DFT results

Q: What does B2GP-PLYP-D3(BJ)//ωB97X-D3(BJ) give for the gas-phase dissociative electron attachment e⁻ + TiCl2(NEtMe) → TiCl2 + NEtMe⁻ (remark: not checked against measurements)?
A: The 0 K thermochemical limit for the reaction is 2.94 eV.

Task: estimate the PBE0-D3(BJ)//ωB97X-D3(BJ) result for O⁻ formation from gaseous SOF by electron-induced ion-pair dissociation, leaving SF⁺ (remark: not checked against measurements).
Answer: 0 K thermochemical limit for the reaction 14.12 eV